Calculated properties

PBEsol on r²SCAN geometries predicts that bismuth impurity atoms dissolved in Al3Ni2 in P-3m1 (Δμi ≤ 0 and vacancy E_f ≥ 0 as the only bounds on the rich limits, no limits from other compounds) (remark: the same calculation in r2SCAN missed its lab check; this route is in doubt) has an activation energy for Ni-vacancy-mediated diffusion at equilibrium under Ni-rich conditions, referenced to the most stable site of 6.87 eV, a Ni-rich equilibrium activation enthalpy of diffusion via V_Al, with its most stable site as the zero of energy of 2.57 eV, an Al-rich equilibrium activation enthalpy of diffusion via V_Ni, with its most stable site as the zero of energy of 2.73 eV and an activation energy for Al-vacancy-mediated diffusion at equilibrium under Al-rich conditions, referenced to the most stable site of 3.60 eV. r²SCAN gives indium impurity atoms dissolved in Ni3Si (trinickel silicide) in Pm-3m (Δμi ≤ 0 and vacancy E_f ≥ 0 as the only bounds on the rich limits, no limits from other compounds) (remark: this method missed its lab check; this route is in doubt) an activation energy for Ni-vacancy-mediated diffusion at equilibrium under Ni-rich conditions, referenced to the most stable site of 4.01 eV and a Si-rich equilibrium activation enthalpy of diffusion via V_Ni, with its most stable site as the zero of energy of 1.75 eV. optB86b-vdW on r²SCAN geometries predicts that scandium impurity atoms dissolved in NiAl (nickel monoaluminide) in Pm-3m (Δμi ≤ 0 and vacancy E_f ≥ 0 as the only bounds on the rich limits, no limits from other compounds) (remark: the same calculation in r2SCAN missed its lab check; this route is in doubt) has an activation energy for Ni-vacancy-mediated diffusion at equilibrium under Ni-rich conditions, referenced to the most stable site of 6.32 eV, a Ni-rich equilibrium activation enthalpy of diffusion via V_Al, with its most stable site as the zero of energy of 2.44 eV, an Al-rich equilibrium activation enthalpy of diffusion via V_Ni, with its most stable site as the zero of energy of 3.13 eV and an activation energy for Al-vacancy-mediated diffusion at equilibrium under Al-rich conditions, referenced to the most stable site of 3.51 eV.